Crystal	Case	Functional	Remark	Result
methylated amorphous SiO2 (a model of SiOCH), with 2.8 Si-CH3 and 1.4 OH per nm²	reaction O-H* + Si(NCO)4 → O-Si(NCO)3* + HNCO, 1.45 nm² cell	r2SCAN+rVV10	one patch of a glass that a learned potential made; the slab may have a lower form	Bader charge of the reacting O atom at the transition state -1.57 e; Bader charge of the reacting H atom at the transition state 0.64 e; Bader charge of the reacting Si atom at the transition state 3.30 e; Bader charge of the reacting N atom at the transition state -1.63 e
a-HfO₂ (6.7 OH/nm²)	reaction O-H* + HfCl4 → O-HfCl3* + HCl at a full inhibitor layer of pinacolborane (bound by HBpin + H* → BC6H12O2* + H2; 3.3 per nm²), less one molecule per cell,, surface cell area 1.19 nm²	r2SCAN+rVV10	one patch of a glass that a learned potential made	Bader charge of the reacting O atom at the transition state -1.24 e; Bader charge of the reacting H atom at the transition state 0.40 e; Bader charge of the reacting Hf atom at the transition state 2.56 e; Bader charge of the reacting Cl atom at the transition state -0.38 e